Computed values

## (11$\bar{2}$0) B4 magnesium selenide surface, 8.4 Å thick film
PET-OMat-S+D3(BJ) (machine-learned potential) results
surface energy: 0.6 J/m2

## (001) Hf$_2$NbN$_3$ surface [Immm], 19.0 Å thick film
DFT (PBEsol) results
surface energy: 3.0 J/m2

## (110) PdNiAu$_2$ surface [P4/mmm], 4.1 Å thick film
RPBE results
remark: doubtful: it includes the strain energy of another functional's geometry
surface energy: 1.3 J/m2

## (010) HfTiN$_2$ surface [Pmmn], 4.4 Å thick film
PET-OMAD-S (machine-learned potential) results
surface energy: 1.4 J/m2

## (111) Cu3Au-type TiPt$_3$ surface, 6.8 Å thick film
optB88-vdW results
remark: doubtful: it includes the strain energy of another functional's geometry
surface energy: 2.1 J/m2

## (11$\bar{2}$0) Sn$_2$SeTe surface [R$\bar{3}$m], 8.7 Å thick film
r2SCAN meta-GGA results
remark: doubtful: it includes the strain energy of another functional's geometry
surface energy: 0.2 J/m2

## (110) RbNaClI surface [P4mm], 6.5 Å thick film
PET-OMat-S (machine-learned potential) results
surface energy: 0.1 J/m2

## TiVGe4 [F222], (110) surface, 8.6 Å film
DFT (PBE) results
surface energy: 1.5 J/m2

## (110) TaTiAl$_8$ surface [P2/m], 7.6 Å thick film
DFT (PBE) results
surface energy: 1.3 J/m2

## (10$\bar{1}$0) wurtzite gallium mononitride surface, 11.2 Å thick film
DFT (PBE) results
surface energy: 1.6 J/m2

## (001) rock-salt zirconium(III) nitride surface [Fm$\bar{3}$m], 18.2 Å thick film
revPBE results
remark: doubtful: it includes the strain energy of another functional's geometry
surface energy: 1.1 J/m2

## (110) chalcopyrite zinc germanium diphosphide surface [I$\bar{4}$2d], 5.8 Å thick film
DFT (PBEsol) results
remark: doubtful: it includes the strain energy of another functional's geometry
surface energy: 0.9 J/m2

## (001) alpha-cristobalite silicon(IV) oxide surface [P4$_3$2$_1$2], 7.0 Å thick film
DFT (PBE) results
remark: doubtful: it includes the strain energy of another functional's geometry
surface energy: 1.9 J/m2
lab value: SiO2 (amorphous): mean surface energy 0.26 J/m² (siloxane (Si-O-Si) surface)

## (10$\bar{1}$0) 3R-silver chromium dioxide surface, 5.2 Å thick film
PET-OMat-S (machine-learned potential) results
remark: not the ground state
surface energy: 1.7 J/m2

## (010) titanium(IV) oxide surface [Pnma], 3.8 Å thick film
DFT (PBE) results
surface energy: 0.3 J/m2
lab value: TiO2 (rutile, P42/mnm): mean surface energy 2.2 J/m² (calorimetry)

## Li3Ga2 [R-3m], (10-11) surface, 10.9 Å film
PET-OMAD-S (machine-learned potential) results
surface energy: 0.8 J/m2

## VMoNi4 [C2/m], (100) surface, 4.2 Å film
DFT (PBEsol) results
remark: doubtful: it includes the strain energy of another functional's geometry
surface energy: 2.5 J/m2

## (11$\bar{2}$0) MgZnO$_2$ surface [P3m1], 6.6 Å thick film
PBEsol+D3 results
remark: doubtful: it includes the strain energy of another functional's geometry
surface energy: 1.6 J/m2

## Ga2AlAsSb2 [Imm2], (100) surface, 8.6 Å film
PET-OMat-S+D3(BJ) (machine-learned potential) results
surface energy: 0.7 J/m2

## (11$\bar{2}$0) AuAg$_6$ surface [R$\bar{3}$], 7.6 Å thick film
DFT (PBE) results
remark: doubtful: it includes the strain energy of another functional's geometry
surface energy: 0.8 J/m2

## (10$\bar{1}$0) TiNbAlC surface [P$\bar{3}$m1], 10.6 Å thick film
DFT (PBE) results
remark: doubtful: it includes the strain energy of another functional's geometry
surface energy: 2.7 J/m2

## (001) rock-salt indium mononitride surface, 9.4 Å thick film
PET-OMat-S (machine-learned potential) results
surface energy: 0.7 J/m2

## (110) chalcopyrite zinc tin diphosphide surface, 7.9 Å thick film
PET-OMat-S (machine-learned potential) results
surface energy: 0.7 J/m2

## Ta2NbGe3Si3 [C2], (001) surface, 13.3 Å film
DFT (PBE) results
remark: doubtful: it includes the strain energy of another functional's geometry
surface energy: 2.0 J/m2

## (11$\bar{2}$0) RuIrCo surface [P3m1], 3.9 Å thick film
MACE-MPA-0 (machine-learned potential) results
surface energy: 2.6 J/m2

## orthorhombic As2 Cr1 V1(0 1 0) slab [Pmc2$_{1}$], film 6.2 angstroms in thickness
DFT (PBEsol) results
surface energy: 2.5 J/m2

## (0001) dhcp aluminium surface, 7.1 Å thick film
r2SCAN meta-GGA results
surface energy: 0.9 J/m2
lab value: Al (Fm-3m): mean surface energy 0.98 J/m² (crystal-vapor)

## (010) M'-type yttrium orthotantalate surface, 16.6 Å thick film
PET-OMAD-S (machine-learned potential) results
surface energy: 0.7 J/m2

## AlGaAs2 [P-4m2], (100) surface, 18.3 Å film
PET-OMAD-S (machine-learned potential) results
surface energy: 0.7 J/m2

## (110) Ta$_2$W$_2$Mo surface [I4mm], 9.1 Å thick film
EAM (force field) results
surface energy: 2.2 J/m2

## (010) RuGeO$_4$ surface [Cmmm], 9.5 Å thick film
r2SCAN meta-GGA results
remark: doubtful: it includes the strain energy of another functional's geometry
surface energy: 1.6 J/m2

## (010) Ta$_2$NbC$_3$ surface [Immm], 4.5 Å thick film
DFT (PBE) results
surface energy: 1.7 J/m2